Computed values

## low-density a-InGaZnO<sub>4</sub> model with ρ = 5.53 g·cm⁻³, 96 O atoms, melt-quench model no. 3, without defects
LAK on r²SCAN geometries results
remark: such values missed their lab check; a learned potential made the glass
mean size of the quadrupole coupling C_Q of ¹⁷O (over all): 3.66 MHz
mean size of the quadrupole coupling C_Q of ¹⁷O (over the 54 bonded to 3 metals): 4.52 MHz
mean size of the quadrupole coupling C_Q of ¹⁷O (over the 40 bonded to 4 metals): 2.50 MHz